Calculated properties

1. low-density a-InGaZnO$_4$ (ρ = 5.24 g/cm³), In atom (with a share of the trapped electrons; neighbours O at 2.09, 2.17, 2.23 and 2.46 Å; nearest metal In at 2.96 Å; 2.99 Å from the defect) at interstitial H (charge -1; as a hydroxyl; nearest metals Ga at 2.5 Å, In at 2.6 Å, Zn at 2.8 Å, In at 3.0 Å and In at 3.1 Å): r²SCAN (remark: not checked against measurements; a learned potential made the glass; metals trap two of the electrons, and in HSE06 such forms are almost never as stable as charge +1; without the cell's charged background, about 0.2 eV higher per unit of positive charge; with the core hole its sign may differ) initial-state In 1s binding energy relative to the average for indium in the defect-free film 0.41 eV, initial-state ΔBE(In 1s) vs. the same atom without the defect 0.74 eV
2. a-InGaZnO (In:Ga:Zn = 4:1:1), In atom (bonded to 5 O; 2.65 Å from the defect) at interstitial H (charge +1; as a hydroxyl; nearest metals Zn at 2.5 Å, In at 2.6 Å, Ga at 2.6 Å, In at 2.7 Å and In at 3.0 Å): r²SCAN (remark: not checked against measurements; a learned potential made the glass; without the cell's charged background, about 0.2 eV higher per unit of positive charge; with the core hole its sign may differ) initial-state In 1s binding energy relative to the average for indium in the defect-free film -0.13 eV, initial-state ΔBE(In 1s) vs. the same atom without the defect -0.14 eV
3. amorphous oxide of In and Ga in the atomic ratio 1:1, In atom (with a share of the trapped electrons; neighbours O at 2.11, 2.16, 2.24, 2.25 and 2.28 Å; nearest metal In at 2.91 Å; 2.39 Å from the defect) at an O vacancy holding one H (charge -1; as H on metal; the missing O was bonded to 3 In and 1 Ga; nearest metals In at 2.0 Å, Ga at 2.1 Å, In at 2.2 Å, In at 2.4 Å and Ga at 3.2 Å): r²SCAN (remark: not checked against measurements; a learned potential made the glass; it may ionize in a larger cell; metals trap two of the electrons, and in HSE06 such forms are almost never as stable as charge +1; without the cell's charged background, about 0.2 eV higher per unit of positive charge; with the core hole its sign may differ) initial-state In 1s binding energy relative to the average for indium in the defect-free film 0.06 eV, initial-state ΔBE(In 1s) vs. the same atom without the defect -0.14 eV
4. a-InGaZnO (In:Ga:Zn = 5:1:3), In atom (bonded to 5 O; 3.77 Å from the defect) at interstitial H (charge -1; as H on metal; nearest metals Zn at 1.7 Å, Ga at 1.7 Å, Zn at 2.8 Å, Zn at 2.9 Å and Ga at 3.1 Å): r²SCAN (remark: not checked against measurements; a learned potential made the glass; usually not the lowest form at this charge; includes a lasting rearrangement of the glass; without the cell's charged background, about 0.2 eV higher per unit of positive charge; with the core hole its sign may differ) initial-state In 1s binding energy relative to the average for indium in the defect-free film 0.22 eV, initial-state ΔBE(In 1s) vs. the same atom without the defect -0.04 eV
5. a-InGaZnO (In:Ga:Zn = 2:1:1), In atom (bonded to 5 O; 3.61 Å from the defect) at an O vacancy (charge 0; the missing O was bonded to 4 In; nearest metals In at 1.7 Å, In at 1.9 Å, In at 2.4 Å, In at 2.7 Å and In at 3.6 Å): r²SCAN (remark: not checked against measurements; a learned potential made the glass; with the core hole its sign may differ) initial-state In 1s binding energy relative to the average for indium in the defect-free film -0.10 eV, initial-state ΔBE(In 1s) vs. the same atom without the defect -0.10 eV
6. amorphous In$_2$O$_3$ (a-In$_2$O$_3$), In atom (bonded to 6 O; to 5 O without the defect; 3.10 Å from the defect) at interstitial H (charge -1; as H on metal; nearest metals In at 1.7 Å, In at 2.0 Å, In at 3.0 Å, In at 3.1 Å and In at 3.1 Å): r²SCAN (remark: not checked against measurements; a learned potential made the glass; usually not the lowest form at this charge; includes a lasting rearrangement of the glass; without the cell's charged background, about 0.2 eV higher per unit of positive charge; with the core hole its sign may differ) initial-state In 1s binding energy relative to the average for indium in the defect-free film 0.08 eV, initial-state ΔBE(In 1s) vs. the same atom without the defect 0.12 eV
7. a-InGaZnO (In:Ga:Zn = 5:1:6), In atom (bonded to 5 O; to 6 O without the defect; 3.25 Å from the defect) at interstitial H (charge -1; as H on metal; nearest metals In at 1.9 Å, In at 1.9 Å, In at 2.8 Å, Zn at 3.0 Å and Zn at 3.2 Å): r²SCAN (remark: not checked against measurements; a learned potential made the glass; usually not the lowest form at this charge; without the cell's charged background, about 0.2 eV higher per unit of positive charge; with the core hole its sign may differ) initial-state In 1s binding energy relative to the average for indium in the defect-free film 0.39 eV, initial-state ΔBE(In 1s) vs. the same atom without the defect 0.32 eV
8. amorphous oxide of In and Zn in the atomic ratio 1:1, In atom (bonded to 5 O; 3.91 Å from the defect) at an O vacancy holding two H (charge 0; as two H on metals; the missing O was bonded to 2 In and 1 Zn; nearest metals Zn at 1.9 Å, In at 2.0 Å, In at 2.1 Å, In at 3.1 Å and In at 3.4 Å): r²SCAN (remark: not checked against measurements; a learned potential made the glass; includes a lasting rearrangement of the glass; with the core hole its sign may differ) initial-state In 1s binding energy relative to the average for indium in the defect-free film -0.20 eV, initial-state ΔBE(In 1s) vs. the same atom without the defect 0.05 eV